At the rev-vdW-DF2 level, ethylbenzene-covered Mo(111) (1.55 nm² cell, PhEt: ethylbenzene) shows a work function (3.9 per nm²) of 3.07 eV and a mean Bader charge per adsorbate (3.9 per nm²) of -0.53 e. At the RPBE//r2SCAN+rVV10 level, initially bare Ru(0001), after adsorbing 5.3 Br per nm² (0.76 nm² cell) (remark: r2SCAN+rVV10 missed its lab check on level shifts) shows a work function of 4.35 eV and a change in work function from the unmodified surface of -0.45 eV. According to r2SCAN, a free-standing 1.11 nm thick (111) film of Ir (Fm-3m) (5 atomic layers, with 7.8 O atoms/nm² adsorbed in an ordered layer on the top face) (remark: this method missed its lab check on elements' work functions) has a work function (mean of the top and bottom faces) of 5.81 eV. At the r2SCAN level, a suspended 1.35 nm diameter [100]-oriented nanowire of cubic Cu (Fm-3m) (45 atoms per period) (remark: this method missed its lab check on elements' work functions) shows a work function of 4.35 eV.